DFT results

According to r²SCAN, oxide argyrodite BrLi6O5P (in the Li6PO5Cl lattice) has an average nearest-neighbor distance ⟨d_NN⟩ of 1.847 angstrom and an avg. NN distance at the Br site (12 neighbors) of 2.905 angstrom. At the r²SCAN level, Cu3PtRh2 (space group #38) (sheared by +2.25% between the [100] and [010] axes) shows a lowest ω_opt(Γ) (< 0 if imaginary) of 112.0 cm-1. At the HSE level, ordered Mg0.5Zn0.5GeAs2 (space group #82) shows a theoretical band gap of 1.15 eV. According to LDA, CoMgRuTa (space group #216) has an electronic density of states near the Fermi level (within about 0.2 eV) of 0.193 states/eV per atom and a ⟨v_F⟩ of 3.864 10⁵ m/s. At the GGA-PBEsol level, B2BaSe5Sr (space group #1) shows a shear sound speed (polycrystalline) of 1.299 km/s and a Debye temperature from elastic constants of 140.5 K. At the GGA-PBEsol level, TiNbC2 (space group Pmm2) shows a cell volume per atom of 11.0 A^3/atom. At the PET-OMat-S+D3(BJ) (machine-learned potential) level, Al2MgSe4 (space group #97) shows an elastic stiffness c11 of -21.39 GPa, an elastic stiffness c12 of 109.8 GPa, an elastic stiffness c13 of 20.75 GPa, an elastic stiffness c33 of 132.0 GPa and an elastic stiffness c44 of 19.34 GPa. At the HSE level, AgCuS2Tl2 (space group #115) (remark: doubtful: it includes the strain energy of another functional's geometry) shows a mixing energy relative to TlCuS and TlAgS in the P4/nmm structure of 38.19 meV atom⁻¹.